rVV10 predicts that the Y_Hf defect (next to 12 Fe, 3 Hf and 1 Ta) in Hf2ZrTaFe8 (space group #156) (x_Y = 25%) has a mean density of states in a window of roughly ±0.4 eV centred on EF of 1.027 states/eV per atom, a DOS spin polarization near EF of -9.40 %, a total magnetic moment per cell of 24.17 μB and a largest on-site spin moment of 1.877 μB.
HSE06 gives the Hf_Bi defect in anti-ThCr2Si2-type La2BiO2 (1 of 5 replaced) a mean density of states in a window of roughly ±0.4 eV centred on EF of 0.047 states/eV per atom.
PBEsol gives the Si_Sb defect (3-fold site) in kagome metal potassium vanadium antimonide (1 of 15 replaced) a mean density of states in a window of roughly ±0.4 eV centred on EF of 0.573 states/eV per atom.
r²SCAN predicts that the Sn_P defect in BaAuP (space group #194) (x_Sn = 12.5%) has a mean density of states in a window of roughly ±0.4 eV centred on EF of 0.188 states/eV per atom.
PBEsol predicts that Rh5PtAl6 (space group Cmmm) has a mean density of states in a window of roughly ±0.4 eV centred on EF of 0.314 states/eV per atom.
r²SCAN+D3(BJ) predicts that Ta2Mo2S7Se (space group #8) has a mean density of states in a window of roughly ±0.4 eV centred on EF of 0.424 states/eV per atom.
PBEsol predicts that Ta7Nb9 (space group #221) has a mean density of states in a window of roughly ±0.4 eV centred on EF of 1.391 states/eV per atom.
r²SCAN+SOC predicts that Sc3SiS2 (space group #12) has a mean density of states in a window of roughly ±0.4 eV centred on EF of 0.307 states/eV per atom.
LDA gives the Pb_Nb defect in rock-salt columbium carbide (1 of 16 replaced) a mean density of states in a window of roughly ±0.4 eV centred on EF of 0.375 states/eV per atom.
PBEsol predicts that Cd substituting for Ru in SrRuO3 (space group I4/mcm) (1 in 8) (remark: doubtful) has a mean density of states in a window of roughly ±0.4 eV centred on EF of 0.508 states/eV per atom, a DOS spin polarization near EF of -4.49 %, a total magnetic moment per cell of 8.958 μB and a largest on-site spin moment of 1.274 μB.
optB88-vdW gives Sc5Cu2 (space group #15) a mean density of states in a window of roughly ±0.4 eV centred on EF of 1.087 states/eV per atom.
PBEsol predicts that the neutral V_Co defect (next to 10 Co and 2 Ta) in TaCo8 (space group #139) (27-site supercell) has a mean density of states in a window of roughly ±0.4 eV centred on EF of 1.190 states/eV per atom, a DOS spin polarization near EF of -51.60 %, a total magnetic moment per cell of 28.6 μB and a largest on-site spin moment of 1.490 μB.
r²SCAN gives CoSbTe (space group #14) (remark: doubtful: the average over energy may be far from the value at the Fermi level itself, and can even change the other way) a mean density of states in a window of roughly ±0.4 eV centred on EF of 0.289 states/eV per atom.
LDA predicts that Sc3PtZn3Si2 (space group P31m) has a mean density of states in a window of roughly ±0.4 eV centred on EF of 0.417 states/eV per atom.
r²SCAN gives the Sb_Fe defect in alpha-elemental iron (1 of 32 replaced) a mean density of states in a window of roughly ±0.4 eV centred on EF of 0.678 states/eV per atom, a DOS spin polarization near EF of -40.60 %, a total magnetic moment per cell of 78.06 μB and a largest on-site spin moment of 2.646 μB.
N12 predicts that Nb7AlB6 (space group P-1) (far pair) has a mean density of states in a window of roughly ±0.4 eV centred on EF of 0.272 states/eV per atom.
mBEEF gives the neutral V_Sc defect in ScRh3B4 (space group #176) (32-site supercell) a mean density of states in a window of roughly ±0.4 eV centred on EF of 0.262 states/eV per atom.
r²SCAN gives Mo substituting for Zr (site 4 of 4) in ZrTiN2 (space group P4mm) (12.5% Mo) a mean density of states in a window of roughly ±0.4 eV centred on EF of 0.422 states/eV per atom.
r²SCAN gives the Ga_Sn defect (8-fold site) in Co3Sn2Se2 (space group #166) (1 of 8 replaced) a mean density of states in a window of roughly ±0.4 eV centred on EF of 0.504 states/eV per atom, a DOS spin polarization near EF of -28.17 % and a largest on-site spin moment of 1.267 μB.
LDA gives alpha-iron disilicide a mean density of states in a window of roughly ±0.4 eV centred on EF of 0.427 states/eV per atom.
HSE06 predicts that the Pb_Al defect in Y3Zn9Al2 (space group #12) (1 of 4 replaced) has a mean density of states in a window of roughly ±0.4 eV centred on EF of 0.357 states/eV per atom.
LDA predicts that Cu4Al3 (space group R-3) has a mean density of states in a window of roughly ±0.4 eV centred on EF of 0.202 states/eV per atom.
r²SCAN predicts that the neutral V_Hg defect in TiHg2Cd (space group #123) (32-site supercell) has a mean density of states in a window of roughly ±0.4 eV centred on EF of 0.592 states/eV per atom, a DOS spin polarization near EF of 0.70 %, a total magnetic moment per cell of 13.93 μB and a largest on-site spin moment of 1.481 μB.
rVV10 predicts that the neutral Fe_Al defect (site 3 of 3) in FeIr4Al3 (space group #123) (32-site supercell) has a mean density of states in a window of roughly ±0.4 eV centred on EF of 0.704 states/eV per atom, a DOS spin polarization near EF of -65.36 %, a total magnetic moment per cell of 21.23 μB and a largest on-site spin moment of 3.094 μB.
HSE06 predicts that VW3Co4Ge4 (space group #6) has a mean density of states in a window of roughly ±0.4 eV centred on EF of 0.348 states/eV per atom and a ΔE_mix vs. Pnma VCoGe and Pnma WCoGe of -12.76 meV per atom.
r²SCAN+rVV10 gives Pb substituting for Ag in Mg8LaAg4 (space group I4/mmm) (6.25% Pb) a mean density of states in a window of roughly ±0.4 eV centred on EF of 0.477 states/eV per atom.
MS-B86bl gives Li substituting for Ru in L12 NbRu3 (space group Pm-3m) (1 in 24) a mean density of states in a window of roughly ±0.4 eV centred on EF of 1.029 states/eV per atom.
r²SCAN predicts that a neutral H interstitial in Ti3Mo2Pt (space group P4/mmm) (24-atom cell) has a mean density of states in a window of roughly ±0.4 eV centred on EF of 0.866 states/eV per atom.
r²SCAN gives YScAsSe (space group R3m) a mean density of states in a window of roughly ±0.4 eV centred on EF of 0.459 states/eV per atom.
r²SCAN+rVV10 predicts that the neutral V_Y defect (next to 3 Hf, 12 Ni and 1 Y) in Y3HfNi8 (space group #160) (36-site supercell) has a mean density of states in a window of roughly ±0.4 eV centred on EF of 0.746 states/eV per atom.
r²SCAN+SOC gives the Pb_In defect in Ti2NbIn (space group #225) (1 of 8 replaced) a mean density of states in a window of roughly ±0.4 eV centred on EF of 0.882 states/eV per atom.
vdW-DF-cx predicts that ikunolite (Bi4S3) (space group #166) has a mean density of states in a window of roughly ±0.4 eV centred on EF of 0.197 states/eV per atom.